DFT results

We ran r2SCAN meta-GGA on model 2 of the a-SiO2/a-InGaZnO4 interface with a nearby oxygen vacancy (1.8 Å into the amorphous SiO2 from interface 1, total charge 0, reaction: Si-Si + NH3 → Si-NH2 + H-Si) (remark: one path at one site in one model; may include a change elsewhere in the stack; not checked against measurements) and found that its reaction energy (final less initial state) is -2.13 eV.
When a near-interface N dangling bond with mixed back bonds (two Si, one Ga) for Si3N4 on polar-oriented GaN (1.1 Å into the amorphous Si3N4 from interface 1, the Ga face, (0001), of GaN against Si3N4, total charge 0, reaction: N• + H2 → N-H + H) is calculated with LC-ωPBE (remark: one path at one site in one model; the released atom ends up bonded, not free; an end point may not be fully relaxed; the path dips below its end; the products have a lower arrangement; not checked against measurements), the reaction energy (final less initial state) is -1.15 eV.
We ran RPBE on a near-interface N dangling bond with mixed back bonds (two Al, one Ga) for Si3N4 on polar-oriented Al0.25Ga0.75N (0.8 Å into the Al0.25Ga0.75N from interface 2, the N face, (000-1), of Al0.25Ga0.75N against Si3N4, total charge 0, reaction: N-H + H′2 → N-H′ + HH′) (remark: one path at one site in one model; an end point may not be fully relaxed; the path dips below its end; not checked against measurements) and found that its reaction energy (final less initial state) is 0.00 eV.
When a Si dangling bond with mixed back-bonding (two O, one Si) near SiO2-covered Si(110) (1.4 Å into the amorphous SiO2 from interface 1, total charge 0, reaction: Si-H → bare Si + H in a nearby bond) is calculated with RPBE (remark: one path at one site in one model; the bonds that change differ from those named; the same calculation in HSE06 missed its lab check), the reaction energy (final less initial state) is 2.29 eV.
When a Si dangling bond (backed by three Si, a centre of the Pb family) near the interface of Si2N2O on Si(001) (0.8 Å into the Si from interface 1, total charge 0, reaction: Si-H → bare Si + H in a nearby bond) is calculated with r2SCAN meta-GGA (remark: one path at one site in one model; the same calculation in HSE06 missed its lab check), the reaction energy (final less initial state) is 1.75 eV.
When Si dangling bond back-bonded to two Si and one O near the interface of the HfO2/SiO2/Si(001) stack (0.6 Å into the Si from interface 1, the upper (001) face of Si against SiO2, total charge 0, reaction: Si• + H2O → Si-OH + H) is calculated with HSE06 hybrid DFT (remark: one path at one site in one model; the molecule starts bonded to another atom; the released atom ends up bonded, not free; an end point may not be fully relaxed; the path dips below its end; not checked against measurements), the reaction energy (final less initial state) is 1.44 eV.
We ran r2SCAN meta-GGA on an N dangling bond (backed by three Ga) near the interface of SiO2 on the polar faces of GaN (1.0 Å into the GaN from interface 2, the N face, (000-1), of GaN against SiO2, total charge 0, reaction: among the atoms of N-H + H′2, a step that breaks H-H and forms N-H and Si-H) (remark: one path at one site in one model; not checked against measurements) and found that its reaction energy (final less initial state) is 0.14 eV.
When an As DB (neighbors: 2 Ga, 1 Al) near the Al2O3/GaAs(001) interface (As-terminated GaAs) (1.0 Å into the GaAs from interface 2, the lower As-terminated (001) face of GaAs against Al2O3, total charge 0, reaction: among the atoms of As• + HF, a step that breaks As-H and Al-F and forms As-H and Al-F) is calculated with LC-ωPBE (remark: one path at one site in one model; the dangling bond's spin starts on another atom; an end point may not be fully relaxed; not checked against measurements), the reaction energy (final less initial state) is 1.30 eV.
We ran HSE06 hybrid DFT on a threefold-coordinated Ge atom with one dangling bond and three Ge neighbours, near the interface between GeO2 and Ge(001) (1.5 Å into the Ge from interface 2, total charge +1, reaction: Ge-H + H on an anion → bare Ge + H2) (remark: one path at one site in one model; the end is hardly a minimum; the reactants have a lower arrangement; not checked against measurements) and found that its reaction energy (final less initial state) is 0.88 eV.
We ran HISS on a Si dangling bond (backed by two C and one N) near the interface of nitrided SiO2 on 4H-SiC(11-20) (0.6 Å into the 4H-SiC from interface 2, total charge 0, reaction: Si• + H2 → Si-H + H) (remark: one path at one site in one model; the end was held apart, and is no minimum; the same calculation in HSE06 missed its lab check) and found that its reaction energy (final less initial state) is 0.43 eV.
We ran RPBE on a Si dangling bond back-bonded to three C atoms near the Al2O3/4H-SiC(0001) interface (0.8 Å into the 4H-SiC from interface 1, the Si face, (0001), of 4H-SiC against Al2O3, total charge 0, reaction: Si• + HF → Si-F + H) (remark: one path at one site in one model; not checked against measurements) and found that its reaction energy (final less initial state) is 0.06 eV.
When a Si DB (back bonds: 2 Ge, 1 O) near the HfO2/SiO2/Si0.75Ge0.25(001) interface (Si0.75Ge0.25 pseudomorphic to Si) (0.4 Å into the Si0.75Ge0.25 from interface 4, the lower (001) face of Si0.75Ge0.25 against SiO2, total charge 0, reaction: among the atoms of Si-Cl + H2O, a step that breaks Si-Cl and forms Si-O, Hf-Cl and Cl-H) is calculated with r2SCAN+rVV10 (remark: one path at one site in one model; the reactants have a lower arrangement; not checked against measurements), the reaction energy (final less initial state) is -1.07 eV.